Computed values

We ran AM05 on substitutional copper on the zinc site (Cu(Zn)) in BaZnSn2 [#15] (sublattice concentration 1/8) and found that its electronic density of states near the Fermi level (within about 0.4 eV) is 0.310 states/eV per atom.
We ran HSE06 on In3P2O8 [#220] (remark: doubtful: it includes the strain energy of another functional's geometry) and found that its heat of formation is -2.02 eV/atom.
When substitutional carbon on the phosphorus site (C(P)) in Ba5Bi2P [#2] (sublattice concentration 1/4) is calculated with BEEF-vdW (remark: doubtful: it includes the strain energy of another functional's geometry), the substitutional energy is 4.17 eV.
We ran LDA on Zr6RuInSi [#174] and found that its atomic volume is 19.7 Å3/atom.
We ran PBEsol on the (100) RhGa3 surface [#136] (d_slab = 12.9 Å) and found that its vacuum work function is 4.49 eV.
We ran HSE06 on substitutional sulfur on the arsenic site (S(As)) in K2SiAs2 [#72] (sublattice concentration 1/12) and found that its substitutional energy is 0.21 eV.
We ran r²SCAN+D3(BJ) on NaSc2NbN4 [Fmm2] and found that its orientationally averaged effective hole mass (harmonic average) is 1.738 m_0.
We ran r2SCAN on Ru2Co5 [#166] and found that its heat of formation is 0.12 eV/atom.
We ran LDA on the (100) surface of HfZrCN [I-4m2] (6.9 Å film) (remark: doubtful: it includes the strain energy of another functional's geometry) and found that its surface formation energy is 2.03 J/m2.
We ran HSE06 on substitutional silver on the nickel site (Ag(Ni)) in MnNi2Al4 [#166] (sublattice concentration 1/8) (remark: doubtful: it includes the strain energy of another functional's geometry) and found that its substitutional energy is 2.43 eV.
When an isolated sheet of VPt2S4Te2 [#12] (number of layers: 2) is calculated with r2SCAN, the calculated band-gap energy is 0.00 eV.
When substitutional copper on the palladium site (Cu(Pd)) (site 2 of 5) in Sc3Pd12Al [#123] (sublattice concentration 1/24) is calculated with r2SCAN, the length of lattice vector a is 3.982 Å, the c-axis length is 15.43 Å, the ⟨d⟩ from the doped site to its 12 NNs is 2.689 Å and the atomic volume change ΔΩ/Ω0 is -0.651 %.